crystal, space group, case, method, remark, result
C, Fd-3m, "interstitial H, with the pure elements as reservoirs", rev-vdW-DF2 with HSE06 band edges, not checked against measurements, defect formation energy at mid-gap 5.05 eV; q minimizing the formation energy E_f(q) at E_F = E_g/2 above the VBM 0.00 e
alpha-aluminum oxide, "R-3c, rhombohedral", "F in an interstitial position, with the pure elements as reservoirs", HSE06, a lower state may be missing; not checked against measurements, defect formation energy at mid-gap 1.37 eV; q minimizing the formation energy E_f(q) at E_F = E_g/2 above the VBM -1 e; formation energy at the VBM for charge state +3 -1.49 eV; formation energy at the VBM for charge state +2 -0.77 eV; formation energy at the VBM for charge state +1 0.12 eV; formation energy at the VBM for charge state -1 5.42 eV
wurtzite indium(III) nitride, "P63mc, hexagonal", "Cr-for-In substitution, with the pure elements as reservoirs", r²SCAN with HSE06 band edges, an unsure finite-size correction; not checked against measurements, defect formation energy at mid-gap -1.84 eV; q minimizing the formation energy E_f(q) at E_F = E_g/2 above the VBM 3 e
wurtzite beryllia, -, "Ni-for-Be substitution, with the pure elements as reservoirs", r²SCAN with HSE06 band edges, not checked against measurements, defect formation energy at mid-gap 5.40 eV; q minimizing the formation energy E_f(q) at E_F = E_g/2 above the VBM 0.00 e
GaAl7N8, "Cm, monoclinic", "P-for-Ga substitution, an ordered alloy, with the pure elements as reservoirs", rev-vdW-DF2 with HSE06 band edges, not checked against measurements, defect formation energy at mid-gap 1.27 eV; q minimizing the formation energy E_f(q) at E_F = E_g/2 above the VBM 2 e
monoclinic gallium(III) oxide, -, "S-for-O substitution, on the 4i site with 3 Ga neighbours at a mean 1.91 Å, with the pure elements as reservoirs", rev-vdW-DF2 with HSE06 band edges, not checked against measurements, defect formation energy at mid-gap 3.38 eV; q minimizing the formation energy E_f(q) at E_F = E_g/2 above the VBM 0.00 e
zinc-blende AlAs, F-43m, "Sn on As's site, with the pure elements as reservoirs", rev-vdW-DF2 with HSE06 band edges, not checked against measurements, defect formation energy at mid-gap 2.51 eV; q minimizing the formation energy E_f(q) at E_F = E_g/2 above the VBM -1 e
YAl3N4, "Cm, monoclinic", "Co-for-Y substitution, an ordered alloy, with the pure elements as reservoirs", HSE06, a hybrid suits this metal reservoir poorly; not checked against measurements, defect formation energy at mid-gap 2.24 eV; q minimizing the formation energy E_f(q) at E_F = E_g/2 above the VBM 0.00 e; formation energy at the VBM for charge state +3 1.09 eV; formation energy at the VBM for charge state +1 1.66 eV; formation energy at the VBM for charge state 0 2.24 eV; formation energy at the VBM for charge state -1 4.18 eV
B-tantala, "C2/c, monoclinic", "Sn-for-Ta substitution, with the pure elements as reservoirs", r²SCAN with HSE06 band edges, not checked against measurements, defect formation energy at mid-gap 5.41 eV; q minimizing the formation energy E_f(q) at E_F = E_g/2 above the VBM -1 e
wurtzite cadmium selenide, "P63mc, hexagonal", "Ge-for-Se substitution, with the pure elements as reservoirs", rev-vdW-DF2 with HSE06 band edges, not checked against measurements, defect formation energy at mid-gap 3.33 eV; q minimizing the formation energy E_f(q) at E_F = E_g/2 above the VBM 2 e
2H-molybdenum ditelluride, -, "P in an interstitial position, with the pure elements as reservoirs", rev-vdW-DF2 with HSE06 band edges, a lower state may be missing; not checked against measurements, defect formation energy at mid-gap 0.83 eV; q minimizing the formation energy E_f(q) at E_F = E_g/2 above the VBM 1 e
periclase (magnesia), -, "Li-for-Mg substitution, with the pure elements as reservoirs", rev-vdW-DF2 with HSE06 band edges, not checked against measurements, defect formation energy at mid-gap 1.47 eV; q minimizing the formation energy E_f(q) at E_F = E_g/2 above the VBM -1 e
monoclinic zirconium dioxide, -, "Mn-for-Zr substitution, with the pure elements as reservoirs", HSE06, a hybrid suits this metal reservoir poorly; not checked against measurements, defect formation energy at mid-gap 5.94 eV; q minimizing the formation energy E_f(q) at E_F = E_g/2 above the VBM -1 e; formation energy at the VBM for charge state +3 4.61 eV; formation energy at the VBM for charge state +1 5.99 eV; formation energy at the VBM for charge state 0 6.69 eV; formation energy at the VBM for charge state -1 8.57 eV
sphalerite zinc telluride, -, "P-for-Zn substitution, with the pure elements as reservoirs", rev-vdW-DF2 with HSE06 band edges, not checked against measurements, defect formation energy at mid-gap 2.98 eV; q minimizing the formation energy E_f(q) at E_F = E_g/2 above the VBM 1 e
3C-silicon carbide, -, "Na in an interstitial position, with the pure elements as reservoirs", r²SCAN with HSE06 band edges, a lower state may be missing; not checked against measurements, defect formation energy at mid-gap 6.32 eV; q minimizing the formation energy E_f(q) at E_F = E_g/2 above the VBM 1 e
α-gallium(III) nitride, -, "Al-for-Ga substitution, with the pure elements as reservoirs", rev-vdW-DF2 with HSE06 band edges, not checked against measurements, defect formation energy at mid-gap -1.92 eV; q minimizing the formation energy E_f(q) at E_F = E_g/2 above the VBM 0.00 e
wurtzite aluminum nitride, "P63mc, hexagonal", "H in an interstitial position, with the pure elements as reservoirs", HSE06, not checked against measurements, defect formation energy at mid-gap 1.76 eV; q minimizing the formation energy E_f(q) at E_F = E_g/2 above the VBM 1 e; formation energy at the VBM for charge state +1 -1.04 eV; formation energy at the VBM for charge state -1 5.41 eV
ferroelectric LN, "R3c, rhombohedral", "As in an interstitial position, with the pure elements as reservoirs", r²SCAN with HSE06 band edges, a lower state may be missing; an unsure finite-size correction; the guest may have taken a host atom's site; not checked against measurements, defect formation energy at mid-gap -0.57 eV; q minimizing the formation energy E_f(q) at E_F = E_g/2 above the VBM 5 e
alpha-Si3N4, P31c, "Cr on Si's site, on the 6c site with 4 N neighbours at a mean 1.74 Å, with the pure elements as reservoirs", r²SCAN with HSE06 band edges, not checked against measurements, defect formation energy at mid-gap 2.54 eV; q minimizing the formation energy E_f(q) at E_F = E_g/2 above the VBM 0.00 e
zircon (ZrSiO4), -, "Ge-for-Si substitution, with the pure elements as reservoirs", rev-vdW-DF2 with HSE06 band edges, not checked against measurements, defect formation energy at mid-gap 3.99 eV; q minimizing the formation energy E_f(q) at E_F = E_g/2 above the VBM 0.00 e
tetragonal BTO, "P4mm, tetragonal", "In-for-Ti substitution, with the pure elements as reservoirs", HSE06, the perfect host is probably unstable at 0 K; a hybrid suits this metal reservoir poorly; not checked against measurements, defect formation energy at mid-gap 5.67 eV; q minimizing the formation energy E_f(q) at E_F = E_g/2 above the VBM -1 e; formation energy at the VBM for charge state -1 7.35 eV
cubic STO, -, "Ta in an interstitial position, with the pure elements as reservoirs", rev-vdW-DF2 with HSE06 band edges, a lower state may be missing; an unsure finite-size correction; not checked against measurements, defect formation energy at mid-gap -1.21 eV; q minimizing the formation energy E_f(q) at E_F = E_g/2 above the VBM 5 e
h-BN, P63/mmc, "interstitial Cl, with the pure elements as reservoirs", r²SCAN+rVV10 with HSE06 band edges, a lower state may be missing; not converged with the cell's size; not checked against measurements, defect formation energy at mid-gap 2.31 eV; q minimizing the formation energy E_f(q) at E_F = E_g/2 above the VBM -1 e
2H-WS2, P63/mmc, "In on W's site, with the pure elements as reservoirs", HSE06, a hybrid suits this metal reservoir poorly; not checked against measurements, defect formation energy at mid-gap 5.05 eV; q minimizing the formation energy E_f(q) at E_F = E_g/2 above the VBM -1 e; formation energy at the VBM for charge state 0 5.46 eV; formation energy at the VBM for charge state -1 5.85 eV; formation energy at the VBM for charge state -2 6.97 eV